Calculated properties

crystal, case, method, remark, fraction of sites with stable charge state +1 [%]
"substitutional hydrogen on an oxygen site, H_O, in amorphous indium gallium zinc oxide (In:Ga:Zn = 4:2:3)", "n = 17 electron-trap sites, EF = E_CBM", HSE06, a learned potential made the glass; not checked against measurements, 100